r2SCAN meta-GGA run on Zr2Ni4ZnAl [P-3m1] finished: volume-normalised absorption cross-section of a small spherical particle in water over 400–700 nm = 15 μm²/μm³, volume-normalised absorption cross-section of a small spherical particle in water over 700–1350 nm = 6.7 μm²/μm³
r2SCAN meta-GGA run on Ca3Cu4Ge4 [Immm] finished: avg. Bader charge (Ca) = 1.41 e, avg. Bader charge (Cu) = -0.32 e, avg. Bader charge (Ge) = -0.74 e